{"formula": "C16H12F5NO2", "sg": "P21", "xc": "r2SCAN+rVV10", "⟨q_Bader⟩(C) [e]": 0.38, "⟨q_Bader⟩(H) [e]": 0.08, "⟨q_Bader⟩(O) [e]": -1.20, "⟨q_Bader⟩(N) [e]": -1.34, "⟨q_Bader⟩(F) [e]": -0.67}
{"formula": "C13H11NO5S", "sg": "P-1", "xc": "r2SCAN+rVV10", "⟨q_Bader⟩(C) [e]": 0.40, "⟨q_Bader⟩(H) [e]": 0.09, "⟨q_Bader⟩(O) [e]": -1.11, "⟨q_Bader⟩(N) [e]": -0.74, "⟨q_Bader⟩(S) [e]": 0.08}
{"formula": "MgBi3", "sg": "Imm2", "xc": "r2SCAN+rVV10", "⟨q_Bader⟩(Mg) [e]": 1.48, "⟨q_Bader⟩(Bi) [e]": -0.49}
{"formula": "SrPt12B6", "sg": "R-3m", "xc": "r²SCAN", "⟨q_Bader⟩(Sr) [e]": 1.59, "⟨q_Bader⟩(Pt) [e]": -0.35, "⟨q_Bader⟩(B) [e]": 0.44}